| crystal | space group | theory | result |
|---|---|---|---|
| Li3B2Cl9 | P-1 | DFT-r2SCAN | net moment 0.0 μB/atom |
| AcOI (actinium oxyiodide) | P4/nmm | r2SCAN+rVV10 | density 7.35 g/cm³; energy above competing phases -191 meV/atom; cohesive energy 5.82 eV/atom |